{"formula": "indium monoarsenide", "sg": "F-43m, #216", "case": "under [100] uniaxial compressive stress", "xc": "DFT-r2SCAN", "shortest In-As distance (among the unstrained crystal's neighbours, at the highest stress) [Å]": 2.65, "longest In-As distance (among the unstrained crystal's neighbours, at the highest stress) [Å]": 2.65}